r²SCAN with HSE06 band edges gives a Cl substitutional on S (Cl_S) in spinel MgY2S4 in Fd-3m, cubic (in the growth that favours it most) (remark: further charges may be stable) a formation energy with Fermi level at valence band top (charge +1) of -2.17 eV and a formation energy with Fermi level at valence band top (charge 0) of 0.57 eV.
hybrid DFT (HSE06) gives a Sn substitutional on Zn (Sn_Zn) in rhombohedral GaInZnO4 in R3m, rhombohedral (remark: further charges may be stable) a transition level above valence band (+2/+1) of 2.92 eV, a transition level below conduction band (+2/+1) of 0.11 eV, a transition level above valence band (+1/0) of 3.00 eV and a transition level below conduction band (+1/0) of 0.03 eV.
r²SCAN with HSE06 band edges gives Cu on Mg's site in MgO in Fm-3m a unpaired electrons (charge +2) of 1, a unpaired electrons (charge +1) of 2, a unpaired electrons (charge 0) of 1 and a unpaired electrons (charge -1) of 0.00.
DFT (r2SCAN) gives the (100) surface of B2 FeRh in Pm-3m (ending in half a plane of Fe over Rh) a tensile surface stress averaged over directions of 2.8 N/m.